Within a mean-field microkinetic model on r²SCAN+rVV10//rev-vdW-DF2 (worse than guessing on published processes), a two-step thermal ALD recipe for Ru on Ru(0001) (Ru(CH3)Cp(CO)2 → O3) (doses: 10 Pa for 2 s then 100 Pa for 10 s, with 5 s purges) (remark: this model missed its lab check; the model has no sink for the precursor's carbon, so any that stays limits growth; no growth of Ru, with solid C favoured; that may be false, as this functional puts deposition too far uphill) is found to have a net growth per cycle of ruthenium at a deposition temperature of 100 °C of 0.00 atoms/nm² and a net growth per cycle of ruthenium at a deposition temperature of 200 °C of 0.00 atoms/nm².